When the first transition state in the aqueous oxidation of the Si-Si bond of Si(OH)3-SiH2OH (a cluster model of silicon) by peracetic acid (3 further explicit waters, etchant at 1 mol/L, multistep oxidation; at this point: Si-O forms) is calculated with B3LYP-D4/C-PCM, the r(Si–Si_leaving) is 2.350 angstrom and the imaginary-mode frequency νi (magnitude) is 35 1/cm.
We ran B3LYP-D4/C-PCM on the intermediate in the aqueous cleavage of the Si-Si bond of Si(OH)-Si at a corner of a ten-atom cage cut from silicon and capped with H, as on a (111) face (a cluster model of silicon) by OH⁻ with N(CH3)4⁺ (3 further explicit waters, etchant at 1 mol/L, its parts already together, direct path with no adduct; at this point: with the bond broken and a new group on the center) and found that its r(Si–Si_leaving) is 4.231 angstrom.
When the second intermediate in the aqueous cleavage of the Si-Si bond of SiH(SiH3)(OH)-SiH3 (a cluster model of silicon) by HF with H3O⁺ (3 further explicit waters, etchant at 1 mol/L, its parts already together, associative path; at this point: adduct) is calculated with B3LYP-D4/C-PCM, the r(Si–Si_leaving) is 2.351 angstrom, the silicon–fluorine distance in the new bond is 1.717 angstrom and the angle of the new bond relative to the bond to the leaving group is 101 degrees.
We ran B3LYP-D4/C-PCM on the third transition state in the aqueous oxidation of the Si-Si bond of SiH2(NH2)-SiH3 (a cluster model of silicon-rich nitride) by HO2⁻ (3 further explicit waters, etchant at 1 mol/L, multistep oxidation; at this point: Si-O forms, Si-Si breaks and O-O breaks) and found that its r(Si–Si_leaving) is 2.457 angstrom and its imaginary-mode frequency νi (magnitude) is 510 1/cm.
We ran B3LYP-D4/C-PCM on the first transition state in the aqueous cleavage of the Si-Si bond of SiH(OSiH3)2-SiH3 (a cluster model of silicon's native oxide) by F⁻ with NH4⁺ (3 further explicit waters, etchant at 1 mol/L, its parts already together, associative path; at this point: Si-F forms) and found that its r(Si–Si_leaving) is 2.334 angstrom, its imaginary-mode frequency νi (magnitude) is 67 1/cm, its length of the partially formed Si-F bond is 2.207 angstrom and its angle between the incoming and leaving groups at the reaction center is 75 degrees.
We ran B3LYP-D4/C-PCM on the first transition state in the aqueous cleavage of the Si-Si bond of Si(OH)3-Si(GeH3)3 (a cluster model of SiGe) by water (3 further explicit waters, in pure water, direct path with no adduct; at this point: Si-O forms, Si-Si breaks and H transfer) and found that its r(Si–Si_leaving) is 2.890 angstrom, its imaginary-mode frequency νi (magnitude) is 360 1/cm, its length of the partially formed Si-O bond is 1.754 angstrom and its angle between the incoming and leaving groups at the reaction center is 179 degrees.
When the first transition state in the aqueous cleavage of the Si-Si bond of SiH(SiH3)2-SiH3 (a cluster model of silicon) by HF2⁻ (1 further explicit water, etchant at 1 mol/L, associative path; at this point: Si-F forms) is calculated with B3LYP-D4/C-PCM, the r(Si–Si_leaving) is 2.342 angstrom, the imaginary-mode frequency νi (magnitude) is 82 1/cm, the length of the partially formed Si-F bond is 2.077 angstrom and the angle between the incoming and leaving groups at the reaction center is 85 degrees.
We ran B3LYP-D4/C-PCM on the intermediate in the aqueous oxidation of the Si-Si bond of SiH2-Si on an edge of a ten-atom cage cut from silicon and capped with H, as on a (100) face (a cluster model of silicon) by H2O2 with F⁻ (3 further explicit waters, etchant at 1 mol/L, its parts already together, multistep oxidation; at this point: adduct) and found that its r(Si–Si_leaving) is 2.367 angstrom, its silicon–oxygen distance in the new bond is 1.929 angstrom and its angle of the new bond relative to the bond to the leaving group is 85 degrees.